Simulation summary

[r2SCAN meta-GGA] IrCoSrAs₂ (I4̄m2, No. 119): mean Bader charge (Sr) = 1.44 e, mean Bader charge (Co) = 0.25 e, mean Bader charge (Ir) = -0.71 e, mean Bader charge (As) = -0.49 e
[r2SCAN meta-GGA] half-Heusler NiTiSb: mean Bader charge (Ti) = 1.35 e, mean Bader charge (Ni) = -0.83 e, mean Bader charge (Sb) = -0.53 e
[r2SCAN meta-GGA] CsZnAlF6 (Imma): mean Bader charge (Cs) = 0.95 e, mean Bader charge (Zn) = 1.54 e, mean Bader charge (Al) = 2.64 e, mean Bader charge (F) = -0.85 e
[r2SCAN meta-GGA] Au₄SrSi (Cmcm, No. 63): mean Bader charge (Sr) = 1.49 e, mean Bader charge (Au) = -0.58 e, mean Bader charge (Si) = 0.84 e
[r2SCAN+rVV10] C₈H₁₂FN₇O₃ (P1̄, No. 2): mean Bader charge (C) = 1.05 e, mean Bader charge (H) = 0.46 e, mean Bader charge (O) = -1.28 e, mean Bader charge (N) = -1.33 e, mean Bader charge (F) = -0.68 e
[r2SCAN meta-GGA] Ca3Ce2TiAs6 (C2/m): mean Bader charge (Ca) = 1.43 e, mean Bader charge (Ce) = 1.64 e, mean Bader charge (Ti) = 1.60 e, mean Bader charge (As) = -1.53 e
[r2SCAN+U] VGaSc₂O₆ (R3, No. 146): mean Bader charge (Sc) = 2.10 e, mean Bader charge (Ga) = 1.98 e, mean Bader charge (V) = 1.95 e, mean Bader charge (O) = -1.36 e
[r2SCAN meta-GGA] YMgAg4 (C2/m): mean Bader charge (Y) = 1.67 e, mean Bader charge (Mg) = 1.55 e, mean Bader charge (Ag) = -0.81 e
[r2SCAN+rVV10] C₁₂H₁₃NO₅ (P2₁, No. 4): mean Bader charge (C) = 0.47 e, mean Bader charge (H) = 0.11 e, mean Bader charge (O) = -1.15 e, mean Bader charge (N) = -1.31 e
[r2SCAN meta-GGA] Mg₂SrRb₃F₉ (P3̄m1, No. 164): mean Bader charge (Rb) = 0.90 e, mean Bader charge (Sr) = 1.69 e, mean Bader charge (Mg) = 1.79 e, mean Bader charge (F) = -0.89 e
[r2SCAN meta-GGA] SnNi₆Si (P4/mmm, No. 123): mean Bader charge (Ni) = -0.17 e, mean Bader charge (Sn) = 0.59 e, mean Bader charge (Si) = 0.45 e
[r2SCAN+rVV10] Y7CoCl12 (R-3): mean Bader charge (Y) = 1.80 e, mean Bader charge (Co) = -3.03 e, mean Bader charge (Cl) = -0.80 e
[r2SCAN meta-GGA] Rh₆CrMo (P4/mmm, No. 123): mean Bader charge (Mo) = 1.04 e, mean Bader charge (Cr) = 1.02 e, mean Bader charge (Rh) = -0.34 e
[r2SCAN meta-GGA] Al₃Mg₂B₁₀ (P6/mmm, No. 191): mean Bader charge (Mg) = 1.67 e, mean Bader charge (Al) = 2.37 e, mean Bader charge (B) = -1.04 e
[r2SCAN meta-GGA] TcBa₂O₄ (I4/mmm, No. 139): mean Bader charge (Ba) = 1.54 e, mean Bader charge (Tc) = 2.05 e, mean Bader charge (O) = -1.28 e
[r2SCAN+rVV10] C8H7BaNO5 (P-1): mean Bader charge (Ba) = 1.68 e, mean Bader charge (C) = 0.46 e, mean Bader charge (O) = -1.30 e, mean Bader charge (N) = -1.24 e, mean Bader charge (H) = 0.34 e
[r2SCAN+rVV10] RbAg2Sc3Te6 (C2/m): mean Bader charge (Rb) = 0.84 e, mean Bader charge (Ag) = 0.07 e, mean Bader charge (Sc) = 1.69 e, mean Bader charge (Te) = -1.01 e
[r2SCAN meta-GGA] InAgZr (P6₃/mmc, No. 194): mean Bader charge (Zr) = 1.20 e, mean Bader charge (Ag) = -0.84 e, mean Bader charge (In) = -0.35 e
[r2SCAN meta-GGA] Pd₄Ca₂As₃P (P4̄m2, No. 115): mean Bader charge (Ca) = 1.46 e, mean Bader charge (Pd) = -0.38 e, mean Bader charge (As) = -0.33 e, mean Bader charge (P) = -0.40 e
[r2SCAN+rVV10] C₁₁H₁₃NO (P2₁, No. 4): mean Bader charge (C) = 0.17 e, mean Bader charge (H) = 0.05 e, mean Bader charge (O) = -1.26 e, mean Bader charge (N) = -1.25 e
[r2SCAN meta-GGA] Ga₂Au₅Cu (Pbam, No. 55): mean Bader charge (Cu) = 0.41 e, mean Bader charge (Au) = -0.37 e, mean Bader charge (Ga) = 0.73 e
[r2SCAN meta-GGA] Zr₄As₃ (I4̄3d, No. 220): mean Bader charge (Zr) = 1.31 e, mean Bader charge (As) = -1.75 e
[r2SCAN meta-GGA] AgScSe₂O₆ (Pnma, No. 62): mean Bader charge (Ag) = 0.74 e, mean Bader charge (Sc) = 2.18 e, mean Bader charge (Se) = 2.09 e, mean Bader charge (O) = -1.18 e
[r2SCAN meta-GGA] Sn₄PtRh₃Sr₂ (P4̄m2, No. 115): mean Bader charge (Sr) = 1.43 e, mean Bader charge (Rh) = -0.98 e, mean Bader charge (Pt) = -1.13 e, mean Bader charge (Sn) = 0.31 e